First-principles data

[HSE12] AuSbS2 (P-1), (001) surface, 11.9 Å film: ionization energy = 6.32 eV
[N12-SX] RaCd2P2 (P-3m1), (11-20) surface, 4.4 Å film: ionization energy = 3.93 eV
[DFT (r2SCAN)] MgLa₂SnO₆ (R3̄, no. 148), (112̄0) face, 8.5 Å film: ionization energy = 6.18 eV
[r2SCAN+D3(BJ)] AgCdGaTe₃ (Cm, no. 8), (010) face, 4.4 Å film: ionization energy = 5.33 eV
[DFT (LDA)] KGaH2 (Cmcm), (001) surface, 18.0 Å film: ionization energy = 2.54 eV
[hybrid DFT (HSE06)] AlTiSiN (P6₃mc, no. 186), (101̄0) face, 4.9 Å film (remark: doubtful: this k-mesh is coarse for a metal): ionization energy = 3.80 eV
[BLYP] RbCrSe2 (R3m), (11-20) surface, 5.7 Å film: ionization energy = 2.72 eV
[hybrid DFT (HSE06)] copper molybdate (Cmcm, no. 63), (110) face, 4.8 Å film (remark: doubtful): ionization energy = 9.06 eV
[rVV10] PtTeSe₄ (P1̄, no. 2), sheet, 1 layer: ionization energy = 5.32 eV
[DFT (LDA)] Tl2Cu2ZrS4 (C2/m), (010) surface, 7.4 Å film: ionization energy = 5.25 eV
[hybrid DFT (HSE06)] ilmenite-type ZnSiO3 (R-3), (11-20) surface, 4.8 Å film: ionization energy = 7.95 eV
[DFT-PBEsol] YSc₂InN₄ (Imma, no. 74), (110) face, 4.6 Å film: ionization energy = 3.66 eV
[rVV10] BaSeS (Cmcm, no. 63), sheet, 1 layer: ionization energy = 4.89 eV
[DFT (r2SCAN)] VSiO₃, (001) film, about 10 Å thick (on the ordered crystal's own axes), with Se for the outermost O: ionization energy = 4.98 eV
[r2SCAN+SOC] LuAgTe2 (P-3m1), (11-20) surface, 10.6 Å film: ionization energy = 5.23 eV
[r2SCAN+rVV10] YTaN₂O (Pmc2₁, no. 26), (010) face, 10.9 Å film: ionization energy = 5.14 eV
[hybrid DFT (HSE06)] Ag₂S₃ (Fdd2, no. 43), (010) face, 12.3 Å film: ionization energy = 5.95 eV
[HISS] strontium orthosilicate (Fddd, no. 70), (010) face, 10.2 Å film: ionization energy = 6.45 eV
[DFT (r2SCAN)] IrAsTe (P2₁3, no. 198), (001) face, 6.2 Å film: ionization energy = 5.03 eV
[DFT (r2SCAN)] BiAsS₃ (Pnma, no. 62), (001) face, 6.5 Å film: ionization energy = 6.02 eV
[SCAN+rVV10] ordered In₀.₂₅Ga₀.₇₅Se₀.₇₅S₀.₂₅ (Pm, no. 6), sheet, 2 layers (remark: doubtful): ionization energy = 5.70 eV
[mBEEF] MgCu₂Se₂, (11-20) film, about 8 Å thick (on the ordered crystal's own axes): ionization energy = 5.12 eV
[hybrid DFT (HSE06)] Sr₂MgS₃ (P3̄m1, no. 164), (101̄0) face, 14.0 Å film: ionization energy = 4.92 eV
[HSEsol+SOC] CsRbOsO₄ (I4̄, no. 82), (100) face, 16.6 Å film: ionization energy = 5.09 eV